Computed values

Task: estimate the r2SCAN result for a dilute Ge solute in Mo4N3 [Imm2].
Answer: dissolution energy of germanium 2.58 eV, solution enthalpy ΔH_sol of Ge at the solid solubility limit 3.20 eV and relaxation volume of the Ge solute 0.7 Å3